Crystal  Case  Method  Remark  Reaction energy before product desorption [eV]
clean W(110)  reaction CH3S* → CH3* + S* at a full inhibitor layer of methanethiol (bound by MeSH → CH3S* + ½ H2; 8.1 per nm²), 1.48 nm² surface unit cell  RPBE//r²SCAN+rVV10  r2SCAN+rVV10 missed its lab check on layers' densities and losses; other bonds change too; the products may lie far above their lowest places  0.50